Within r2SCAN+rVV10, Y6SnSb5 [C2/m, monoclinic] is found to have a PDOS(E_F) of yttrium 4d orbitals per eV per atom of Y of 0.20, a PDOS(E_F) of tin 5s orbitals per eV per atom of Sn of 0.002, a PDOS(E_F) of tin 5p orbitals per eV per atom of Sn of 0.84, a PDOS(E_F) of antimony 5s orbitals per eV per atom of Sb of 0.002 and a PDOS(E_F) of antimony 5p orbitals per eV per atom of Sb of 0.21.
Within r2SCAN, AgNi2Se3 [P-3m1, trigonal] is found to have a PDOS(E_F) of silver 4d orbitals per eV per atom of Ag of 0.024, a PDOS(E_F) of nickel 3d orbitals per eV per atom of Ni of 0.099 and a PDOS(E_F) of selenium 4p orbitals per eV per atom of Se of 0.094.
Pd2AlBi [P4/mmm] was studied in r2SCAN, where its PDOS(E_F) of palladium 4d orbitals per eV per atom of Pd equals 0.19, its PDOS(E_F) of aluminum 3p orbitals per eV per atom of Al equals 0.37, its PDOS(E_F) of bismuth 6s orbitals per eV per atom of Bi equals 0.090 and its PDOS(E_F) of bismuth 6p orbitals per eV per atom of Bi equals 0.39.
Within r2SCAN, MnPd3As2 [P-1] is found to have a PDOS(E_F) of manganese 3d orbitals per eV per atom of Mn of 0.56, a PDOS(E_F) of palladium 4d orbitals per eV per atom of Pd of 0.39, a PDOS(E_F) of arsenic 4s orbitals per eV per atom of As of 0.068 and a PDOS(E_F) of arsenic 4p orbitals per eV per atom of As of 0.51.